Simulation summary

crystal & symmetry & system & theory & result \\
\hline
tetragonal Y2ScGa2 & P4/mbm & neutral gallium monovacancy (VGa), 30 atoms/cell & DFT (PBEsol) & D(E) averaged from about 0.4 eV below to about 0.4 eV above EF 1.002 states/eV per atom \\
tetragonal CaScPt2Al & I-4m2 & - & r2SCAN meta-GGA & lattice parameter a 4.188 Å; unit-cell parameter c 11.64 Å; crystal density 8.171 g/cm^3; avg. NN distance rNN 2.747 Å; min. internuclear distance 2.622 Å \\